Simulation summary

| crystal | symmetry | functional | Sr 4d contribution to N(EF) in states per eV per Sr atom | Si 3p contribution to N(EF) in states per eV per Si atom |
|---|---|---|---|---|
| orthorhombic Sr₃Mg₄Si₄ | Immm | r2SCAN | 0.11 | 0.090 |